formula, symmetry, case, theory, remark, result
α-Al2O3, -, "C_{O}–N_{O}, global-minimum configuration found for each charge state", DFT-HSE06, the supercell may bias an open shell's anisotropy; not checked against measurements, "slope of the formation energy with tensile biaxial strain in the (001) plane (charge 0) -212 meV/%; slope of the formation energy with tensile strain under uniaxial stress along [100] (charge 0, minimum over orientations) -100 meV/%; slope of the formation energy with tensile strain under uniaxial stress along [100] (charge 0, maximum over orientations) -46 meV/%"
monoclinic HfO2, No. 14, "Lu_{Hf}–Sn_{Hf}, global-minimum configuration found for each charge state", HSEsol, the supercell may bias an open shell's anisotropy; not checked against measurements, "slope of the formation energy with tensile biaxial strain in the (001) plane (charge +1, Fermi level at the valence band top) -66 meV/%; slope of the formation energy with tensile strain under uniaxial stress along [100] (charge +1, Fermi level at the valence band top) -8 meV/%"
bixbyite In2O3, -, "N_{O}–Si_{In}, global-minimum configuration found for each charge state", DFT-r2SCAN, the supercell may bias an open shell's anisotropy; not checked against measurements, "slope of the formation energy with tensile biaxial strain in the (001) plane (charge +3, Fermi level at the valence band top, minimum over orientations) -71 meV/%; slope of the formation energy with tensile biaxial strain in the (001) plane (charge +3, Fermi level at the valence band top, maximum over orientations) 108 meV/%; slope of the formation energy with tensile strain under uniaxial stress along [110] (charge +3, Fermi level at the valence band top, minimum over orientations) -67 meV/%; slope of the formation energy with tensile strain under uniaxial stress along [110] (charge +3, Fermi level at the valence band top, maximum over orientations) 66 meV/%"